formula & space group & method & remark & formation energy [eV/atom] \\
\hline
HfGeSi$_2$O$_8$ & P3m1 & r2SCAN & - & -2.81 \\
orthorhombic Sm$_2$NiC$_4$ & Ibam & PBE & - & -0.20 \\
LiSbSe$_2$ & Cmme & r2SCAN & - & -0.69 \\
WTiCN & R3m & r2SCAN+rVV10 & doubtful: it includes the strain energy of another functional's geometry & -0.82 \\